Simulation summary

1. La2Zn6SnGe2 [Amm2]: DFT (r2SCAN) mean distance from Sn to its 5 nearest neighbours 2.689 Å